{"compound": "methylated amorphous SiO2 with 2.8 × 10¹⁴ Si-CH3/cm² and 1.4 × 10¹⁴ OH/cm² (SiOCH model)", "system": "reaction O-H* + SiCl4 → O-SiCl3* + HCl, in-plane cell area 1.45 nm², pressure of the gas 10 Pa", "method": "transition-state theory on ωB97M-V//r2SCAN+rVV10", "remark": "not checked against measurements; one patch of a glass that a learned potential made; the slab may have a lower form", "Arrhenius activation energy of desorption of the gaseous product (250 °C) [eV]": 0.17, "log10 of the rate constant of desorption of the gaseous product in s⁻¹ (250 °C)": 12.1}